DD-r2SCAN predicts that a tantalum-for-hafnium substitution in ferroelectric orthorhombic hafnia (net magnetization 0 μB (q = +1), 1 μB (q = 0)) (remark: such barriers missed their lab check, and real ones can be far lower) has a classical capture barrier from the configuration-coordinate curves (electron capture at charge +1) of 0.26 eV and a Marcus capture barrier (electron capture at charge +1) of 0.20 eV.
optB88-vdW//rev-vdW-DF2 gives an adlayer of C2H5 on Al-terminated Al3Ta(110) (1.4 nm² cell) (remark: not checked against measurements) a mean formation energy per adsorbate (6.5 per nm², against CH4(g) and H2(g)) of 1.18 eV and a mean formation energy per adsorbate (7.2 per nm², against CH4(g) and H2(g)) of 1.36 eV.
r2SCAN+rVV10 gives the reaction Ru(tmm)(CO)3 → Ru(tmm)(CO)2* + CO* (Ru(tmm)(CO)3 = tricarbonyl(trimethylenemethane)ruthenium) at a full inhibitor layer of 3-hexyne (bound by hexyne → C6H9* + ½ H2; 3.3 per nm²) on clean molybdenum (110) surface (1.54 nm² of surface per supercell) (remark: not checked against measurements) a reaction energy (from the separated reactants to the adsorbed products) of -0.47 eV.
r2SCAN+rVV10 predicts that free-standing 1T-SnS2 monolayer with Si at the Sn site (remark: a lower bound, as the guest's own compounds aren't counted; not checked against measurements) has a formation energy when neutral (Sn-rich, with Si from diamond-structure Si) of 0.04 eV and a formation energy when neutral (S-rich, with Si from diamond-structure Si) of -1.34 eV.
TASK on r2SCAN+rVV10 geometries gives a wurtzite-phase Al0.75Sc0.25N (0001) layer between two grounded N-terminated ZrN (111) contacts (single-domain film of 8 cation layers, zigzag-chain ordering of the minority cation, NaCl-type ZrN coherently strained to the film) (remark: the same calculation in HSE06 missed its lab check; an electrode reconstructed; an interface reacted) an electron barrier (interface that the polarization points away from) of 3.30 eV, an electron barrier (interface that the polarization points toward) of 2.69 eV, a hole barrier (interface that the polarization points away from) of 1.28 eV and a hole barrier (interface that the polarization points toward) of 1.88 eV.
rev-vdW-DF2 predicts that CH3NC(CH3)NC/Cu(111) has a net Bader charge on the adsorbate of -0.51 e, a work function change on adsorption (one adsorbate per 0.9 nm²) of -1.15 eV and a highest harmonic wavenumber of the adsorbate of 3064 cm-1.
optB88-vdW//rev-vdW-DF2 gives the reaction 5 Al(C2H5)3(g) + 2 Ni(CH2CHCH2)2(g) → Ni2Al3(s) + 2 Al(CH2CHCH2)(C2H5)2(g) + 11 C2H4(g) + 3 C2H2(g) + 15/2 H2(g) (remark: this method missed its lab check, putting depositions too far uphill) an electronic reaction energy of 11.87 eV, a reaction free energy with each gas at 1 bar (200 °C) of -0.44 eV, a reaction free energy with each gas at 1 bar (300 °C) of -2.57 eV and a reaction free energy with each gas at 1 bar (400 °C) of -4.70 eV.
r2SCAN+rVV10//rev-vdW-DF2 predicts that the reaction Si(CH3)(OCH(CH2N(CH3)2)(CH3))* → dmap* + SiCH3* on Ni(111) (dmap: 1-dimethylamino-2-propoxide) (remark: the same calculation in rev-vdW-DF2 missed its lab check) has an activation barrier from the adsorbed reactant of 0.74 eV.
HSE06 ΔSCF on r2SCAN geometries gives an O atom (neighbours Zn at 1.93 Å (which has 4 O), In at 2.09 Å (4 O), In at 2.29 Å (5 O), Zn at 2.42 Å (5 O); 2.71 Å from the defect) at an O vacancy (charge +2; the missing O was bonded to 2 In and 1 Ga; nearest metals In at 2.2 Å, Ga at 2.7 Å, Zn at 2.7 Å, In at 2.7 Å and Zn at 3.0 Å) in amorphous mixed oxide of indium, gallium and zinc in the atomic proportions 2:1:1 (remark: not checked against measurements; a learned potential made the glass; without the cell's charged background, about 0.2 eV higher per unit of positive charge) a core-level O 1s binding-energy shift (relative to its element's mean in the defect-free film) of 0.34 eV.
r2SCAN-D4//ωB97X-D3(BJ) predicts that gaseous BH2(NH2) (name: aminoborane) (remark: this method's mean absolute error is over its lab check's limit) has a vertical ionization energy of 11.26 eV.
PBE0-D3(BJ) gives the gas-phase reaction Mo(MeCp)(CO)2(NO) → Mo(CO)2(NO) + MeCp a shortest Mo-C distance to the leaving ligand in the reactant of 2.340 Å, a longest Mo-C distance to the leaving ligand in the reactant of 2.391 Å, a total Wiberg-Mayer bond order to the leaving ligand of 1.09, a Bader charge on the leaving ligand in the reactant of -0.36 e and an electronic dissociation energy to unrelaxed fragments of 551 kJ/mol.
hybrid DFT (HSE06) gives an O vacancy near the interface of amorphous SiO2 on amorphous InGaZnO4 (model 2) (2.9 Å into the amorphous SiO2 from interface 1, at a site bonded to 2 Si) (remark: one site in one model; the defect moves or rebonds away from this site; this method missed its lab check) an isotropic In-115 hyperfine coupling of the atom with the most spin (charge state +1) of 7836.2 MHz.
hybrid DFT (HSE06) gives Nb on Mo's site beside N on S's site in free-standing monolayer 2H-MoS2 (remark: such sites, shapes and spins missed their lab check) a Bader charge of the Nb atom (charge -1) of 1.82 e, a distance from the N atom to its nearest neighbour, Mo (charge -1) of 1.99 Å, a Bader charge of the N atom (charge -1) of -1.17 e, a net spin moment (charge -2) of 0.0 μB, a distance from the Nb atom to its nearest neighbour, N (charge -2) of 2.03 Å and a Bader charge of the Nb atom (charge -2) of 1.82 e.
DFT (PBEsol) gives adsorbed Bi cluster of size n = 5 on Ti(0001) (most stable configuration found, no reaction with the surface) (remark: the same calculation in r2SCAN+rVV10 missed its lab check; the program warned about an electronic state; the slab's magnetism may be an artefact) a binding energy per atom against isolated adatoms (positive if bound) of 0.04 eV, an energy to detach one atom as an isolated adatom of 0.01 eV, a binding energy per atom against free atoms (positive if bound) of 4.52 eV and an energy to split into adsorbed clusters of 3 and 2 atoms of -0.13 eV.
rev-vdW-DF2 gives the band of the Si-N stretch of NH2 bonded to Hf and Si (mixed with the motion of the slab's own bonds; 4 modes per cell) at the reacting site after the step N-H* + Hf(OMe)4 → N-Hf(OMe)3* + MeOH on β-phase Si3N4 (0001) surface with areal densities of 6.0 NH2/nm² and 6.0 NH/nm² (computational cell 1.5 nm² in area) (remark: not checked against measurements; the product may have lower forms) an infrared intensity (per cell, field normal to the surface) of 230 km/mol.
transition-state theory on r2SCAN+rVV10 predicts that the reaction [C5H7O2]* + Ta(NMe2)5 → NMe2* + [C5H7O2]Ta(NMe2)4* (Ta(NMe2)5 = pentakis(dimethylamido)tantalum) at a full inhibitor layer of acetylacetone (enol) (bound by Hacac → C5H7O2* + ½ H2; 2.7 per nm²), less one molecule per cell, on clean tungsten (110) surface (A = 1.48 nm², P = 10 Pa) (remark: not checked against measurements; from a constrained structure, not a true saddle; with estimated vibrations) has a log10 of the prefactor of the reaction from the adsorbed state in s⁻¹ (250 °C) of 9.6 and a log10 of the rate constant of the reaction from the adsorbed state in s⁻¹ (250 °C) of -21.3.
rev-vdW-DF2 gives SiFCH3/t-WSi2(112) (Si-terminated) a net Bader charge on the adsorbate of 0.15 e, a work function change on adsorption (one adsorbate per 1.24 nm²) of -0.02 eV and a highest harmonic wavenumber of the adsorbate of 3022 cm-1.
HSE06 on r2SCAN geometries predicts that β-Ga2O3 (space group C2/m) doped with 3.2×10²¹ cm⁻³ H (5.56% substitution on the O sublattice) (ordered neutral dopants, 3 Ga neighbors (1 tetrahedral), undoped-host lattice (r2SCAN), site sym. m, w/o SOC) (remark: not checked against measurements; another form is close in energy, and other methods may prefer it; its carriers are neither clearly free nor bound) has a shift of the valence band edge on doping (aligned at the host's cores) of -0.098 eV, a spectral weight kept by the valence band edge of 82 %, a share of the valence band edge on H of 0.2 %, a shift of the conduction band edge on doping (aligned at the host's cores) of 0.268 eV, a spectral weight kept by the conduction band edge of 90 % and a share of the conduction band edge on H of 3.0 %.
DFT (r2SCAN) predicts that Gd-doped wurtzite Ga0.75Sc0.25N with Gd on 12.5% of cation sites (zero stress, single Ga30Sc12Gd6N48 SQS, homogeneous polarization switching via the nonpolar h-BN-like phase) (remark: the same calculation in r2SCAN+rVV10 missed its lab check; real films switch at far lower fields) has an intrinsic coercive field from the path's steepest slope (forward) of 19.2 MV/cm and an intrinsic coercive field from the path's steepest slope (backward) of 19.7 MV/cm.
one-shot HSE06 on r2SCAN+rVV10 orbitals and geometries predicts that a free-standing (110) film of 7 cation layers cut from zinc blende (F-43m) GaN (4.5 x 4.5 x 4.5 Å reference cell for hkl, uncovered surfaces) (remark: this method missed its lab check; the k-mesh can miss a band edge) has an ionisation energy (from the bulk band edge, mean of both faces) of 6.72 eV.
ωB97M-V//r2SCAN+rVV10 gives the reaction Al(acac)2* + Hacac(g) → Al(acac)3* + H* (on O) at a top Al atom (originally bonded to 3 O) on bare amorphous Al2O3 (1.11 nm² cell) (remark: not checked against measurements; a state may be metastable; crowded by its periodic images; one patch of a glass that a learned potential made) a reaction energy of the ligand's uptake of -1.40 eV.
PBE0-D3(BJ)//ωB97X-D3(BJ) predicts that YCl3⁻ formation from gaseous YCl3(C2H4) by electron-induced dipolar dissociation with loss of C2H4⁺ (remark: not checked against measurements) has a thermochemical threshold energy at 0 K of 9.47 eV.
LC-ωPBE-D3(BJ)/SMD//B3LYP-D4 predicts that Si–Si bond cleavage in the silicon cluster model SiH3-SiH3 by OH⁻ in aqueous solution (with 3 extra explicit water molecules and 1 M etchant, via an associative route) (remark: this method missed its lab check) has a Gibbs energy of the reactant complex relative to the separated reactants (25 °C) of 29.1 kJ/mol, a Gibbs energy of the first transition state relative to the separated reactants (Si-O forms, 25 °C) of 57.0 kJ/mol, a Gibbs energy of the first intermediate relative to the separated reactants (adduct, 25 °C) of 44.3 kJ/mol, a Gibbs energy of the second transition state relative to the separated reactants (Si-Si breaks, 25 °C) of 54.4 kJ/mol, a Gibbs energy of the second intermediate relative to the separated reactants (with the bond broken and a new group on the center, 25 °C) of 44.6 kJ/mol and a Gibbs energy of the third transition state relative to the separated reactants (H transfer, 25 °C) of 45.0 kJ/mol.
rev-vdW-DF2 predicts that the reaction SiCl2F* → SiClF* + Cl* on Si-terminated NiSi2(111) has a Si-Cl distance in the transition state (breaking bond) of 2.29 Å, a magnitude of the transition state's imaginary frequency (rigid slab) of 73 cm-1, a net Bader charge on the adsorbate in the transition state of -0.26 e and a zero-point correction to the forward barrier of -0.02 eV.